Calculations on Sc3Pd2Al2Ga2 (Pm) with hybrid DFT (HSE06) (remark: doubtful: the cell and its end members may not have kept one structure) yield an energy of mixing from Sc3Pd2Ga4 and Sc3Pd2Al4 in the P-6 structure of -19.98 meV/atom.

Calculations on a (101̄0) slab of GaSiO₃ (P3̄1m) (8.1 Å slab) with vdW-DF2 yield a theoretical smallest direct gap of 3.062 eV.

With SevenNet-0 (machine-learned potential), we obtain for the neutral W vacancy in WMo₂Ru₅ (Fmm2) (32-atom simulation cell, with respect to the elemental phases) a formation energy of 2.9 eV.

Calculations on a neutral Hf-on-Al antisite defect (13-fold site) in HfRh₂Al₅ (I4/mmm) (40-atom simulation cell, with respect to the elemental phases) with DFT-PBEsol yield a formation energy of 0.7 eV.

Calculations on the (110) surface of PtAgCu2 (P4/mmm) (3.9 Å film) with EAM (force field) yield a surface energy of 1.8 J/m2.

With DFT (r2SCAN), we obtain for Ge at the Nb position in tetragonal LaNbO₄ (1 out of 8) a net spin moment of the cell of 1 μB and a largest spin moment on one atom of 0.147 μB.

With TPSS, we obtain for a (100) slab of BaSn₂Te₃ (C2/c) (14.0 Å slab) an electron affinity of 4.3 eV.

With r2SCAN+D3(BJ), we obtain for NbGa₁₁Se₁₈ (P1) a theoretical widest gap near the Fermi level of 0.884 eV and a theoretical gap between filled and empty levels of 0.884 eV.

Calculations on ZrFeP (Pnma) with mBEEF yield a volume of 14 Å³/atom.

With optB88-vdW, we obtain for Ni at the Ag position in Hf₂AgCu (P4mm) (1 out of 8) a density of states within about 0.4 eV of the Fermi level of 0.527 states/eV per atom.

With HSEsol, we obtain for a free-standing 2D crystal of MnFeS₂ (P4̄m2) (2 monolayers) (remark: doubtful) a work function of 5.8 eV.

With vdW-DF3-opt2, we obtain for a thin film exposing the (100) face of WPd₃ (thickness ≈ 9 Å, indexed as {0001} in the underlying hexagonal cell, Au substituted for the outermost Pd) a density of states within about 0.2 eV of the Fermi level of 0.766 states/eV per atom.

With hybrid DFT (HSE06), we obtain for a (110) slab of Mg₄ZrZn₅ (P4/mmm) (4.5 Å slab) a work function of 3.6 eV.

Calculations on Pd at the Pt position (site 1 of 3) in Yb₃Pt₄ (R3̄) (1 out of 16) with hybrid DFT (HSE06) yield a density of states within about 0.4 eV of the Fermi level of 1.351 states/eV per atom.

Calculations on neutral Li in an interstitial position in GaBP₂ (Pm) (24-atom simulation cell, with respect to the elemental phases) with TPSS (remark: doubtful: it includes the strain energy of another functional's geometry) yield a formation energy of 0.9 eV.

Calculations on cubic CdO₂ (Pa3̄) with WC yield a longitudinal speed of sound in a polycrystal of 5.241 km/s, a transverse speed of sound in a polycrystal of 2.409 km/s and an elastic Debye temperature of 348.2 K.